DFT results

Crystal, System, Theory, Remark, Adsorption energy difference from the bare surface (positive if weaker) [eV]
AlI3 on Al/Ir-terminated IrAl(110) in the presence of preadsorbed iodine (4.9 × 10¹⁴ atoms/cm²), surface cell area 1.02 nm², rev-vdW-DF2, this method missed its lab check on clean surfaces; it may split as it lands, 2.31
SiCl4 on Ni/Si-terminated NiSi(111) with preadsorbed Cp (1.9 nm⁻²), surface cell area 1.54 nm², r²SCAN+rVV10//rev-vdW-DF2, the same calculation in rev-vdW-DF2 missed its lab check on clean surfaces; the clean surface's cell may differ in width, -0.06
TiBr4 on Al-terminated Al3Ti(110) with 7.1 preadsorbed CH3 per nm², surface cell area 1.4 nm², rev-vdW-DF2, this method missed its lab check on clean surfaces; an adsorbed state may be short-lived; the program warned about an electronic state; the layer has a lower arrangement that the search missed; the search may have missed a lower arrangement of the layer; the layer is metastable; it binds differently on the clean surface, 1.88
Cu(P(CH3)3)(acac) adsorbed on Al-terminated θ-CuAl2(001) precovered with 5.5 C2H5 per nm², "1.83 nm² cell, acac: acetylacetonate", RPBE//rev-vdW-DF2, the same calculation in rev-vdW-DF2 missed its lab check on clean surfaces; the surface itself rearranges; an adsorbed state may be short-lived; it may split as it lands; a bond is so stretched that an adsorbate may be little more than its pieces; the clean surface was searched harder than the layer; it binds differently on the clean surface, 2.21
N2H4 adsorbed on Ru(10-15) precovered with 2.4 Me-amd per nm², "1.69 nm² cell, Me-amd: N,N'-dimethylacetamidinate", rev-vdW-DF2, this method missed its lab check on clean surfaces; the clean surface's cell may differ in width, 0.59
Al(C2H5)3 adsorbed on Al-terminated γ-TiAl(110) precovered with 8.8 CH3 per nm², surface cell area 1.37 nm², RPBE//rev-vdW-DF2, the same calculation in rev-vdW-DF2 missed its lab check on clean surfaces; the surface itself rearranges; an adsorbed state may be short-lived; it may split as it lands; the layer has a lower arrangement that the search missed; the search may have missed a lower arrangement of the layer; may include a further rebuilding of the surface; the layer is metastable; it binds differently on the clean surface, 0.79
adsorbed N2H4 on Rh(111) (cyclopentadienyl precoverage 1.3 nm⁻²), surface cell area 1.57 nm², optB88-vdW//rev-vdW-DF2, the same calculation in rev-vdW-DF2 missed its lab check on clean surfaces; the clean surface's cell may differ in width, 0.26
SiCl4 adsorbed on Si-terminated Mo3Si(110) precovered with 17.7 Mo per nm², surface cell area 1.35 nm², rev-vdW-DF2, this method missed its lab check on clean surfaces; an adsorbed state may be short-lived; it may split as it lands; it binds differently on the clean surface, -0.33
Co(acac)3 adsorbed on Si-terminated CoSi2(111) precovered with 4.0 I per nm², "1.49 nm² cell, acac: acetylacetonate", optB88-vdW//rev-vdW-DF2, the same calculation in rev-vdW-DF2 missed its lab check on clean surfaces; it binds differently on the clean surface, -0.25
WCl5 on Si-terminated tetragonal WSi2(112) with 6.4 preadsorbed Cl atoms per nm², surface cell area 1.24 nm², rev-vdW-DF2, this method missed its lab check on clean surfaces; the surface itself rearranges; the layer has a lower arrangement that the search missed; may include a further rebuilding of the surface; it binds differently on the clean surface, 2.30
atomic H adsorbed on Al-terminated RuAl(100) precovered with 7.4 Al per nm², 1.07 nm² cell, rev-vdW-DF2, this method missed its lab check on clean surfaces; the clean surface was searched harder than the layer, 0.20
HCl adsorbed on Mo(321) with an Cl precoverage of 7.2 nm⁻², surface cell area 1.11 nm², optB88-vdW//rev-vdW-DF2, the same calculation in rev-vdW-DF2 missed its lab check on clean surfaces; an adsorbed state may be short-lived; it binds differently on the clean surface, 0.13
NbF5 on Si-terminated NbSi2(10-12) with 6.5 preadsorbed CH3 per nm², surface cell area 1.53 nm², r²SCAN+rVV10//rev-vdW-DF2, the same calculation in rev-vdW-DF2 missed its lab check on clean surfaces; the surface itself rearranges; an adsorbed state may be short-lived; a ligand has nearly left the adsorbed molecule; may include a further rebuilding of the surface; it binds differently on the clean surface, 0.46
SiH3N(CH3)2 adsorbed on Si-terminated IrSi(011) (b < a < c) precovered with 7.6 Si nm⁻², surface cell area 1.57 nm², rev-vdW-DF2, this method missed its lab check on clean surfaces; a pose with a barely broken bond is lower; an adsorbed state may be short-lived; it may split as it lands, 0.51
AlI3 adsorbed on Al/Sc-terminated Al3Sc(111) precovered with 2.5 acac per nm², "2.03 nm² cell, acac: acetylacetonate", r²SCAN+rVV10//rev-vdW-DF2, "the same calculation in rev-vdW-DF2 missed its lab check on clean surfaces; the layer rearranges into a higher form than its reference, and a lower one may exist; an adsorbed state may be short-lived; the clean surface's cell may differ in width", 0.87
COOH on EtCp-precovered Ir(111) (1.9 EtCp/nm²), surface cell area 1.61 nm², optB88-vdW//rev-vdW-DF2, the same calculation in rev-vdW-DF2 missed its lab check on clean surfaces; the clean surface's cell may differ in width, -0.02